## tetragonal V3B2 (P4/mbm), Br_B defect, 1-in-12 replacement
AM05 results
N(E) within ~0.4 eV of EF: 0.413 states/eV per atom

## cubic HgCr2Se4 (Fd-3m), neutral V_Cr defect, 28-atom simulation cell
HSE06 results
N(E) within ~0.4 eV of EF: 0.193 states/eV per atom
electron spin polarization in an energy window around EF: 72.69 %
net μ_spin per cell: 18 μB
maximum local spin moment: 3.173 μB

## tetragonal Pb2TiNbO6 (P4/mmm), Hf_Ti defect, 1-in-4 replacement
HSE06 results
N(E) within ~0.4 eV of EF: 0.247 states/eV per atom

## tetragonal SrAcFeO4 (I4mm), Zn_Fe defect, 1-in-5 replacement
PBEsol results
N(E) within ~0.4 eV of EF: 0.287 states/eV per atom
electron spin polarization in an energy window around EF: -27.99 %
net μ_spin per cell: 14.47 μB
maximum local spin moment: 2.857 μB

## TiAuIn2 (P4/mmm), neutral In-on-Au antisite, 32-atom cell
r2SCAN+SOC results
N(E) within ~0.4 eV of EF: 0.475 states/eV per atom

## tetragonal SrMg6Ga2 (P4/mmm), neutral V_Sr defect, 36-atom simulation cell
rev-vdW-DF2 results
N(E) within ~0.4 eV of EF: 0.432 states/eV per atom

## trigonal Hf10Ga6N (P-31m)
BEEF-vdW results
N(E) within ~0.4 eV of EF: 0.671 states/eV per atom

## tetragonal CsRu2As2 (I4/mmm), neutral Ru_i defect, 25-atom simulation cell
r2SCAN results
N(E) within ~0.4 eV of EF: 0.786 states/eV per atom